Computed values

r2SCAN+D3(BJ) gives KGeO6I (P312) (-1.2% uniaxial strain along [1-100]) a strain energy per atom of 1.039 meV/atom and a uniaxial stress (tension positive) of -1.919 GPa.

GGA-PBEsol predicts that barium yttrium fluoride (BaYF₅) (P4/mmm) (biaxially strained by -2.25% in the (001) plane) has a strain energy per atom of 9.244 meV/atom and an average in-plane normal stress (+ tensile, − compressive) of -4.954 GPa.

r2SCAN+rVV10 predicts that CdI2-type SnSe₂ (uniaxial strain ∥ [0001]: +2%) has a strain energy per atom of 0.721 meV/atom and a uniaxial stress (tension positive) of 0.461 GPa.

HSE gives Si₂Ge₃C (Imm2) (strained +0.75% in shear between [010] and [100]) a strain energy per atom of 0.180 meV/atom and a shear stress τ of 0.431 GPa.

GGA-PBEsol predicts that In3GaP3Sb (R3m) (-3% uniaxial strain along [1-100]) has a strain energy per atom of 6.361 meV/atom and a uniaxial stress (tension positive) of -2.564 GPa.

DFT-LDA gives zinc-blende SiGe (F-43m) (+3.6% uniaxial strain along [001], other dimensions held) a strain energy per atom of 11.78 meV/atom and a uniaxial stress (tension positive) of 4.977 GPa.

PET-MAD-S 1.6 (machine-learned potential) gives ordered Ba₀.₂₅Ca₀.₇₅Ge₂ (R32) (uniaxial strain ∥ [0001]: -4.5%) a strain energy per atom of 11.08 meV/atom and a uniaxial stress (tension positive) of -3.382 GPa.

r²SCAN predicts that scandium aluminum nitride (Sc₅Al₂N₇) (R3̄m) (biaxially strained by +1.5% in the (0001) plane) has a strain energy per atom of 7.812 meV/atom and an average in-plane normal stress (+ tensile, − compressive) of 7.751 GPa.

GGA-PBEsol gives ordered Ga₀.₂Al₀.₈P₀.₂Sb₀.₈ (R3m) (biaxially strained by +3% in the (0001) plane) a strain energy per atom of 17.61 meV/atom and an average in-plane normal stress (+ tensile, − compressive) of 3.304 GPa.

GGA-PBEsol predicts that potassium indium bismuth chloride (K₂InBiCl₆) (R3) (strained +1.12% in shear between [112̄0] and [0001]) has a strain energy per atom of 0.099 meV/atom and a shear stress τ of 0.086 GPa.

SevenNet-l3i5 (machine-learned potential) gives TiSi₃C₄ (Pmm2) (biaxially strained by +0.5% in the (001) plane) a strain energy per atom of 0.401 meV/atom and an average in-plane normal stress (+ tensile, − compressive) of 1.169 GPa.

r²SCAN predicts that layered hexagonal MoMgN₂ (biaxially strained by +4.5% in the (101̄0) plane) has a strain energy per atom of 64.71 meV/atom and an average in-plane normal stress (+ tensile, − compressive) of 21.93 GPa.

PET-OMat-S+D3(BJ) (machine-learned potential) predicts that Cu2Ga2STe3 (C2) (+1.8% shear strain between [100] and [010]) has a strain energy per atom of 0.893 meV/atom and a shear stress τ of 0.656 GPa.

GGA-PBEsol predicts that MgZnO2 (R3m) (-1% biaxial strain in the (0001) plane) has a strain energy per atom of 2.056 meV/atom and an average in-plane normal stress (+ tensile, − compressive) of -2.605 GPa.

PET-MAD-S 1.6+D3(BJ) (machine-learned potential) gives ScBiSb2Se2Te4 (Pm) (+1.5% biaxial strain in the (010) plane) a strain energy per atom of 2.178 meV/atom and an average in-plane normal stress (+ tensile, − compressive) of 0.711 GPa.

CHGNet 0.3.0 (machine-learned potential) predicts that TiAl3-type Pd₃Ta (biaxially strained by +3% in the (001) plane) has a strain energy per atom of 8.574 meV/atom and an average in-plane normal stress (+ tensile, − compressive) of 2.974 GPa.

GGA-PBEsol gives ordered YSc₀.₅In₀.₅N₂ (Pmm2) (uniaxial strain ∥ [001]: -1.2%) a strain energy per atom of 1.905 meV/atom and a uniaxial stress (tension positive) of -3.763 GPa.

GGA-PBEsol gives rubidium thallium indium oxide (Rb₂TlInO₄) (P2/m) (+2% biaxial strain in (010), no Poisson relaxation) a strain energy per atom of 7.403 meV/atom and an average in-plane normal stress (+ tensile, − compressive) of 3.517 GPa.

SevenNet-l3i5 (machine-learned potential) predicts that the Sc-Ti-Zr-Cu compound ScTiZr₆Cu₄ (I4mm) (biaxially strained by +2.4% in the (001) plane) has a strain energy per atom of 4.506 meV/atom and an average in-plane normal stress (+ tensile, − compressive) of 1.536 GPa.

r²SCAN gives tetragonal HfSrO₃ (biaxially strained by +4.5% in the (100) plane) a strain energy per atom of 54.38 meV/atom and an average in-plane normal stress (+ tensile, − compressive) of 13.14 GPa.

PET-OMAD-S (machine-learned potential) predicts that scandium germanide (ScGe₂) (Cmcm) (uniaxial strain ∥ [001]: +2.4%) has a strain energy per atom of 3.792 meV/atom and a uniaxial stress (tension positive) of 2.915 GPa.

GGA-PBEsol predicts that ordered Sc₀.₂₅In₀.₂₅Ga₀.₅N (R3̄m) (+2.4% biaxial strain in (0001), no Poisson relaxation) has a strain energy per atom of 18.77 meV/atom and an average in-plane normal stress (+ tensile, − compressive) of 11.32 GPa.

MS1 gives ordered Mg₀.₇₅Zn₀.₂₅Te (P4̄3m) (biaxially strained by +1.5% in the (111) plane) a strain energy per atom of 3.142 meV/atom and an average in-plane normal stress (+ tensile, − compressive) of 1.022 GPa.

MACE-MPA-0 (machine-learned potential) predicts that PbSnCd₂Ge₂P₂As₂ (P1) (biaxially strained by -1.6% in the (100) plane) has a strain energy per atom of 2.179 meV/atom and an average in-plane normal stress (+ tensile, − compressive) of -0.881 GPa.